First-principles data

crystal, space group, system, theory, average nearest-neighbor distance ⟨d_NN⟩ [Å], height difference Δz between the highest and lowest atoms [Å], a-axis length [Å]
Sb2SSe2, R-3m, "nanosheet, 1 layer", HSE06+D3, 2.787, 6.626, 3.957